First-principles data

Task: estimate the PBEsol on r2SCAN+rVV10 geometries result for perovskite-type SrTiO3 co-doped on the Ti sublattice with 1 Sc and 1 Nb per 8 formula units (lowest arrangement found, stress-free, space group P1, pseudocubic axes a ≤ b ≤ c) (remark: not checked against measurements; functionals give different space groups).
Answer: mean Z*_aa(Nb) 6.95 e, site-averaged b-axis Born effective charge of niobium 8.10 e, average Born effective charge of Nb along the c axis 8.11 e, mean Z*_aa(Sc) 4.99 e, site-averaged b-axis Born effective charge of scandium 5.14 e and average Born effective charge of Sc along the c axis 5.14 e

Task: estimate the PBEsol on r2SCAN+rVV10 geometries result for perovskite SrTiO3 with 1 Al for Ti and 1 Nb for Ti in 8 formula units (lowest arrangement found, stress-free, space group Pm, pseudocubic axes a ≤ b ≤ c) (remark: not checked against measurements).
Answer: mean Z*_aa(Nb) 8.17 e, site-averaged b-axis Born effective charge of niobium 8.18 e, average Born effective charge of Nb along the c axis 6.26 e, mean Z*_aa(Al) 4.08 e, site-averaged b-axis Born effective charge of aluminum 4.08 e and average Born effective charge of Al along the c axis 4.06 e